First-principles data

- Ti2MoWGe4Si4 (C2): DFT-r2SCAN mean separation ⟨d⟩ between molybdenum and its 14 closest neighbors 2.875 Å, mean separation ⟨d⟩ between tungsten and its 14 closest neighbors 2.875 Å